DFT results

crystal & space group & case & theory & remark & surface energy γ [J/m2] & experimental value \\
\hline
AlH3 & Pnnm & (100) surface, 8.1 Å film & PBE & doubtful: it includes the strain energy of another functional's geometry & 0.65 & - \\
Ag1 Mg1 N1(010) surface & Pnma, no. 62 & film thickness 5.4 Å & RPBE & - & 0.96 & - \\
MnP-type PtGe(100) surface & - & film thickness 8.7 Å & LDA & doubtful: it includes the strain energy of another functional's geometry & 1.88 & - \\
Sc3AlN4 & R-3m & (11-20) surface, 7.8 Å film & PET-MAD-S 1.6 (machine-learned potential) & - & 3.00 & - \\
Ag1 Al3(010) surface & P2/c, no. 13 & film thickness 11.5 Å & PBE & - & 0.78 & - \\
C1 N1 Zr2(10-10) surface & R-3m, no. 166 & film thickness 3.8 Å & PBEsol & - & 2.76 & - \\
RhCo & R-3m & (10-10) surface, 5.3 Å film & MACE-MPA-0 (machine-learned potential) & - & 2.13 & - \\
Mo1 Nb1(100) surface & Cmmm, no. 65 & film thickness 6.5 Å & PBE & - & 3.15 & - \\
Cu1 Ni1(110) surface & Pm-3m, no. 221 & film thickness 4.0 Å & MACE-MPA-0 (machine-learned potential) & - & 1.44 & - \\
TlSbPBr & R3m & (11-20) surface, 7.9 Å film & LDA & doubtful: it includes the strain energy of another functional's geometry & 0.35 & - \\
As2 Ba1 Co2(101) surface & I4/mmm, no. 139 & film thickness 11.0 Å & r2SCAN+rVV10 & doubtful: it includes the strain energy of another functional's geometry & 1.12 & - \\
In1 S2 Ta1(11-20) surface & P-6m2, no. 187 & film thickness 4.9 Å & CHGNet 0.3.0 (machine-learned potential) & - & 0.71 & - \\
ZrTiGeSi3 & C2 & (100) surface, 8.7 Å film & PBEsol & - & 1.73 & - \\
N2 Nb1 Ta1(10-10) surface & P-3m1, no. 164 & film thickness 10.0 Å & PBEsol & - & 2.36 & - \\
Co1 Mn1 N2(11-20) surface & R3m, no. 160 & film thickness 8.9 Å & SevenNet-l3i5 (machine-learned potential) & - & 1.07 & - \\
La1 Te2(100) surface & Pma2, no. 28 & film thickness 11.3 Å & MACE-MPA-0 (machine-learned potential) & doubtful & 0.58 & - \\
Co1 Fe2 Ni3(100) surface & C2, no. 5 & film thickness 8.1 Å & PBE & - & 2.03 & - \\
C1 N1 Nb1 Ti1(11-20) surface & R3m, no. 160 & film thickness 4.6 Å & PBEsol & - & 3.26 & - \\
In2 N5 Sc2 Y1(110) surface & C2/m, no. 12 & film thickness 9.4 Å & rVV10 & doubtful: it includes the strain energy of another functional's geometry & 2.11 & - \\
CoPdAs & Pnma & (001) surface, 10.4 Å film & PET-OMat-S (machine-learned potential) & - & 1.23 & - \\
Al4 Ge1 O8(001) surface & C2/m, no. 12 & film thickness 7.6 Å & rigid-ion Morse (force field) & - & 2.21 & - \\
Ge1 Si1 W1(001) surface & C2/m, no. 12 & film thickness 18.3 Å & WC & doubtful: it includes the strain energy of another functional's geometry & 1.52 & - \\
C1 Mo1 W1(11-20) surface & P3m1, no. 156 & film thickness 6.1 Å & PBEsol & - & 3.51 & - \\
O2 Si1(010) surface & Pna21, no. 33 & film thickness 7.1 Å & PBEsol & - & 2.03 & O2 Si1 (phase not stated): mean surface energy 0.287 J/m² (surface free energy in vacuo) \\